Calculated properties

| Compound | Space group | System | Functional | Remark | Result |
|---|---|---|---|---|---|
| bare Pd(111) | - | F atom (bonded to C; one of 6 alike) of intact adsorbed hexafluoroacetylacetone (enol), coverage 0.95 per nm² | RPBE ΔSCF on r2SCAN+rVV10 geometries | its lab check passed, but had no case like this | F 1s binding energy (referenced to the Fermi level, calibrated to one measured line) 686.99 eV |
| h-BN | - | B-B pair (B_N–B_N), at the measured lattice, charge -1, spin 1/2, about Cs symmetry, nucleus: N with 3 B at 1.44 to 1.45 Å, 3.61 Å from the atom with the most spin, mean of 2 alike | DD-PBE0 on HSE06 geometries | - | isotropic ¹⁴N hfcc 1.39 MHz; nitrogen-14 anisotropic hyperfine parameter (A∥ − a)/2 0.44 MHz; ¹⁴N NQCC -0.15 MHz; N↑ − N↓ in the atom's Voronoi cell 0.010 electrons |
| gaseous CrCp(CO)(NO) | - | name: carbonyl(cyclopentadienyl)(nitrosyl)chromium | G0W0@ωB97X-D3(BJ)//ωB97X-D3(BJ) | not checked against measurements; spin-contaminated | electron binding energy of occupied level 19, numbered downward from the highest with degenerate levels taken together 18.3 eV; electron binding energy of occupied level 20, numbered downward from the highest with degenerate levels taken together 19.4 eV; electron binding energy of occupied level 21, numbered downward from the highest with degenerate levels taken together 20.0 eV; electron binding energy of occupied level 22, numbered downward from the highest with degenerate levels taken together 21.4 eV; electron binding energy of occupied level 23, numbered downward from the highest with degenerate levels taken together 22.9 eV; electron binding energy of occupied level 24, numbered downward from the highest with degenerate levels taken together 27.3 eV |
| indium aluminum arsenide InAl3As4 | P-43m | Au dopant on an Al site (Au_Al), an ordered alloy | r2SCAN with HSE06 band edges | spin-orbit coupling matters here, and is left out; less sure for a partly filled d or f shell | (-1/-2) CTL above the VBM 1.24 eV; (-1/-2) CTL below the CBM 0.91 eV |
| LaAlO3 (amorphous) | - | reaction Al-O + H2O → Al-OH + H-O of one molecule with one Al-O bond, at one 1.73 Å bond picked as typical, with the attacked Al bonded to 4 O, and the leaving O to 2 Al and 2 La at angles of 84°, 118° and 131° to the bond | transition-state theory on r2SCAN+rVV10 | not checked against measurements; a learned potential made the glass; other bonds change too; may be several orders of magnitude too high; the search is unsure in glasses with a metal; includes the molecule's move from another atom, where it may react more easily; the attacked bond doesn't fully break; no tunnelling or back reaction | log10 of the reaction rate constant k in s⁻¹ at 25 °C, starting from the molecular precursor state beside the bond -11.9 |
| α-cristobalite SiO2(101) with 4.9 single silanols per nm² | - | band of the bend of OH bonded to Ru and Si (mixed with the rock of CH3 bonded to C; one mode per cell) at the reacting site after the step O-H* + Ru(EtCp)(dmpd) → O-Ru(dmpd)* + EtCpH (dmpd = 2,4-dimethylpentadienyl), 1.6 nm² cell | rev-vdW-DF2 | such values missed their lab check in r2SCAN+rVV10; the product may have lower forms | band position (harmonic approximation) 1026 cm^-1 |
| amorphous In-Ga mixed oxide with a molar In-to-Ga ratio of 1:1 | - | O atom (of a hydroxyl; neighbours Ga at 1.90 Å (which has 5 O), In at 2.08 Å (5 O); H at 0.966 Å; 0.97 Å from the defect) at interstitial H (charge +1; as a hydroxyl; nearest metals In at 2.5 Å, Ga at 2.5 Å, Ga at 2.7 Å, Ga at 3.1 Å and Ga at 3.1 Å) | LAK ΔSCF on r2SCAN geometries | a learned potential made the glass; includes a lasting rearrangement of the glass; without the cell's charged background, about 0.2 eV higher per unit of positive charge | O 1s binding energy relative to the average for oxygen in the defect-free film 1.87 eV |
| polar orthorhombic (Pca21) ZrO2 with Sc on 9.38% of the cation sites and V on 9.38% of the cation sites | - | stress-free, one quasi-random Zr26Sc3V3O64 cell, uniform polarization reversal with oxygen crossing the cation planes, through Pbcm | r2SCAN+rVV10 | - | mean anion displacement relative to the cations 0.816 Å; average dynamical charge per anion along the switching path -2.00 e |